r2SCAN+D3(BJ)-ATM run on InAlWO6 (P-31c) finished: orientationally averaged effective hole mass (harmonic average) = 1.754 m0
r²SCAN run on BaBiLi (P4/nmm) finished: orientationally averaged effective hole mass (harmonic average) = 0.202 m0
LDA run on Cu₂GaO₄Sc (P3̄m1) (remark: doubtful) finished: orientationally averaged effective hole mass (harmonic average) = 0.982 m0
WC run on GaNaSe₂ (R3̄m) finished: orientationally averaged effective hole mass (harmonic average) = 0.476 m0
PBEsol run on Ca2PdO4 (Cmmm) (remark: doubtful) finished: orientationally averaged effective hole mass (harmonic average) = 1.837 m0
AM05 run on Br₆CdK₂Sn (R3) finished: orientationally averaged effective hole mass (harmonic average) = 0.882 m0
PBEsol run on O₆Rb₂SnTe (R3) (remark: doubtful) finished: orientationally averaged effective hole mass (harmonic average) = 4.644 m0
PBEsol run on CaLi₂SSiTe₃ (Cm) finished: orientationally averaged effective hole mass (harmonic average) = 0.479 m0, modulus of rigidity (Hill average) = 14.01 GPa, Hill Young's modulus EH = 35.24 GPa, Poisson's ratio (Hill) = 0.258, speed of sound (longitudinal, polycrystalline) = 3.234 km s⁻¹
LDA run on C₂SiTi (P4̄m2) (remark: doubtful: the gap is so narrow that the bands may be inverted) finished: orientationally averaged effective hole mass (harmonic average) = 0.756 m0
PBEsol run on Ag₂Cl₆PbSn (R3) (remark: doubtful) finished: orientationally averaged effective hole mass (harmonic average) = 1.399 m0
PBEsol run on ordered AgBr₀.₂₅Cl₀.₇₅ (Amm2) finished: orientationally averaged effective hole mass (harmonic average) = 0.574 m0, maximum zone-centre vibrational frequency of the computational cell = 212.8 1/cm, ΔH_mix relative to AgCl (P42/mnm) and AgBr (P42/mnm) = 1.562 meV atom⁻¹
r2SCAN+D3(BJ)-ATM run on BiO₄Y (I4₁/amd) (remark: doubtful) finished: orientationally averaged effective hole mass (harmonic average) = 1.196 m0
PBEsol run on Ca₂LaO₆Ta (R3̄) finished: orientationally averaged effective hole mass (harmonic average) = 2.751 m0, modulus of rigidity (Hill average) = 63.00 GPa, Hill Young's modulus EH = 163.2 GPa, elastic constant C11 = 246.6 GPa, elastic constant C12 = 114.3 GPa
r²SCAN run on PbZnTe2 (P3m1) finished: orientationally averaged effective hole mass (harmonic average) = 0.222 m0
r²SCAN run on AlAs₂GaO₈ (I4̄m2) finished: orientationally averaged effective hole mass (harmonic average) = 1.739 m0, maximum zone-centre vibrational frequency of the computational cell = 943.1 1/cm
TASK run on Al₄AsGaP₄ (R3m) finished: orientationally averaged effective hole mass (harmonic average) = 0.385 m0
r2SCAN+D4 run on BiBr₆CsSr (P312) (remark: doubtful) finished: orientationally averaged effective hole mass (harmonic average) = 9.282 m0
PBEsol run on Ba₂GaO₆V (Fm3̄m) (remark: doubtful) finished: orientationally averaged effective hole mass (harmonic average) = 1.330 m0
PBEsol run on gold(I) bromide (AuBr) (I4₁/amd) finished: orientationally averaged effective hole mass (harmonic average) = 0.393 m0, elastic constant C11 = 20.30 GPa, elastic constant C12 = 9.85 GPa, elastic constant C13 = 13.54 GPa, elastic constant C33 = 35.57 GPa
r²SCAN run on CuAu-ordered GaAlN2 (P-4m2), at 16 GPa finished: orientationally averaged effective hole mass (harmonic average) = 0.582 m0
PBEsol run on boron sulfide (B₂S₃) (Cmc2₁) finished: orientationally averaged effective hole mass (harmonic average) = 0.447 m0, modulus of rigidity (Hill average) = 69.89 GPa, Hill Young's modulus EH = 161.2 GPa, Poisson's ratio (Hill) = 0.153, speed of sound (longitudinal, polycrystalline) = 7.788 km s⁻¹
vdW-DF3-opt1 run on calcium hexafluorosilicate (CaSiF₆) (R3̄) (remark: doubtful) finished: orientationally averaged effective hole mass (harmonic average) = 7.200 m0
r²SCAN run on InSb3N2As2 (P3m1) finished: orientationally averaged effective hole mass (harmonic average) = 0.214 m0
r²SCAN run on Mg₄S₃Se₂Zn (R3m) finished: orientationally averaged effective hole mass (harmonic average) = 0.485 m0
PBEsol run on Ba₂C₃CdN₆ (C2/m) finished: orientationally averaged effective hole mass (harmonic average) = 1.181 m0, maximum zone-centre vibrational frequency of the computational cell = 2031 1/cm
r²SCAN run on CdMg₂O₆Zn₃ (P1) finished: orientationally averaged effective hole mass (harmonic average) = 0.904 m0, maximum zone-centre vibrational frequency of the computational cell = 567.5 1/cm, ΔH_mix relative to MgZn₂O₃ (Cc) and MgCd₂O₃ (Cc) = 11.29 meV atom⁻¹
r²SCAN run on Cs4CuAg3Po4 (I-42m) (remark: doubtful) finished: orientationally averaged effective hole mass (harmonic average) = 0.510 m0
LDA run on MgHgTe2 (Pmn21) finished: orientationally averaged effective hole mass (harmonic average) = 0.404 m0
r²SCAN run on AgFrO₂ (Cmcm) (remark: doubtful) finished: orientationally averaged effective hole mass (harmonic average) = 2.815 m0
r2SCAN+D3(BJ) run on aluminum niobate (AlNbO₄) (Cmmm) finished: orientationally averaged effective hole mass (harmonic average) = 1.633 m0
mBJ run on YAuO2 (R-3m) (remark: doubtful) finished: orientationally averaged effective hole mass (harmonic average) = 0.674 m0
r2SCAN+rVV10 run on AlGaO₄S₂Y₂ (I4mm) finished: orientationally averaged effective hole mass (harmonic average) = 0.798 m0, ΔH_mix relative to YAlO₂S (P4mm) and YGaO₂S (P4mm) = 1.346 meV atom⁻¹